Computed values

- β-PbF2(110)/monoclinic ScTaO4(110) heterointerface: r2SCAN+rVV10 with HSE06 band edges valence offset (film less substrate) -0.205 eV, conduction offset (film less substrate) -0.569 eV
- TaRe3B2 [No. 42]: r²SCAN density 17.62 g/cm³, cohesive energy 7.52 eV/atom, states at Fermi level 0.589 per eV per atom
- 2D heterostructure ZrSSe/PtS2: r2SCAN+rVV10 with HSE06 band edges (remark: this method failed a lab check: barrier for holes) hole barrier from the lower sheet into the upper -0.576 eV
- Zn2MnO3 [No. 36]: HSE computed least direct gap 1.99 eV
- amorphous Lu0.6P0.4O1.9/4H-SiC interface: r²SCAN (remark: a learned potential made the glass) insulator density 6.33 g/cm³, insulator's optical permittivity 2.94
- Fm-3m NaCl(100) on I-4 ZnAl2Se4(100): r2SCAN+rVV10 with HSE06 band edges valence offset (film less substrate) -0.299 eV, conduction offset (film less substrate) 3.16 eV
- Fm-3m Au(111) on Fd-3m Mg2GeO4(111): r2SCAN+rVV10 (remark: this method failed a lab check: work of separation) work of separation 1.40 J/m²
- orthorhombic YF3(010)/cubic SiGe(110) heterointerface: r2SCAN+rVV10 with HSE06 band edges valence offset (film less substrate) -6.34 eV, conduction offset (film less substrate) 2.97 eV
- KBeAs [No. 194]: r²SCAN shear modulus 34 GPa, Young's modulus 80 GPa
- film of orthorhombic perovskite NaMgF3(010) on orthorhombic CaTiO3(010): r2SCAN+rVV10 work of separation 2.14 J/m², shortest distance across 1.97 Å, interface dipole 0.602 eV
- film of TiSi2(010) (Cmcm) on fcc Cu(100): r2SCAN+rVV10 work of separation 4.10 J/m², shortest distance across 2.39 Å, contact potential -0.379 eV
- film of tetragonal CuAl2(211) on cubic TiPtSn(110): r2SCAN+rVV10 (remark: this method failed a lab check: work of separation) work of separation 2.57 J/m²
- orthorhombic CaZrO3(100)/orthorhombic Sc2Se3(001) heterointerface: r2SCAN+rVV10 with HSE06 band edges valence offset (film less substrate) -2.37 eV, conduction offset (film less substrate) 2.01 eV
- 2D heterostructure SnSe2/SiH: r2SCAN+rVV10 with HSE06 band edges (remark: unreliable, as it has next to no gap) electron barrier from the lower sheet into the upper -2.34 eV
- film of orthorhombic Pd3Te2(010) on trigonal MgI2(01-11): r2SCAN+rVV10 (remark: this method failed a lab check: work of separation) work of separation 0.519 J/m²
- CsLaO2 [No. 166]: r²SCAN bulk modulus 71 GPa
- orthorhombic YAlO3(001)/orthorhombic ScAlO3(001) heterointerface, lattice match 2: r2SCAN+rVV10 with HSE06 band edges valence offset (film less substrate) -0.424 eV, conduction offset (film less substrate) 0.396 eV
- film of fcc Au(110) on perovskite CaSnO3(001): r2SCAN+rVV10 shortest distance across 2.13 Å, interface dipole 0.174 eV
- film of hexagonal Pt2Si3(0001) on orthorhombic NiSi(001): r2SCAN+rVV10 work of separation 2.77 J/m², shortest distance across 2.26 Å, contact potential -0.0120 eV
- 1L ZrSe2 contacted by RuAl(110): r2SCAN+rVV10 with HSE06 band edges (remark: this method failed a lab check: a barrier's change between two contacts, against spectra) electron barrier 0.355 eV, hole barrier 0.687 eV
- film of hexagonal YGa2(10-11) on cubic KTaO3(110): r2SCAN+rVV10 (remark: this method failed a lab check: work of separation) work of separation 1.49 J/m²
- film of hexagonal NiSb(0001) on cubic ZnS(111)B, lattice match 4: r2SCAN+rVV10 shortest distance across 2.17 Å, interface dipole 0.651 eV
- scheelite CaWO4(101)/monoclinic BiVO4(11-1) heterointerface, lattice match 2: r2SCAN+rVV10 with HSE06 band edges valence offset (film less substrate) -1.16 eV, conduction offset (film less substrate) 1.28 eV
- P42/mnm MgF2(101) on P42/mnm GeO2(101), fit 2: r2SCAN+rVV10 work of separation 2.40 J/m², shortest distance across 1.98 Å, interface dipole -0.890 eV